PBEsol ΔSCF on HSE06 geometries run on bilayer of a-Al2O3 on top of a-InGaZnO4, O atom (bonded to 1 Ga at 1.84 Å, 1 Zn at 1.98 Å and 1 In at 2.04 Å; 2.6 Å from the defect's centre; 6.4 Å into the amorphous InGaZnO4 from the other interface) at an O vacancy with added F (charge +1; 6.3 Å into the amorphous InGaZnO4 from the interface) in a stack (remark: atoms' shifts narrowly missed their lab check; one small model of the interface) finished: core-level shift (CLS) of O 1s from its mean binding energy inside the pristine (defect-free) amorphous InGaZnO4 = 0.43 eV, initial-state term of the O 1s XPS chemical shift, measured from the mean peak position within the amorphous InGaZnO4 layer of the model without the defect = 0.23 eV, final-state relaxation component of the oxygen 1s photoemission shift from the average line inside the amorphous InGaZnO4 before the defect is introduced = 0.20 eV